Calculated properties

crystal, space group, system, method, remark, result
AlCu2GaSSe3, P1, -, PBEsol, doubtful, static dielectric constant 11.6
gamma-CuTi, P4/nmm, +2.25% shear deformation between [001] and [100], PBEsol, -, calculated E_g 0.00 eV
C2H4N2Se2, P21/c, -, PBEsol+D3, doubtful: it includes the strain energy of another functional's geometry, formation enthalpy 0.10 eV atom⁻¹
Ag3Al5, Cm, -, HSE06, -, mean atomic volume 16.6 Å³ per atom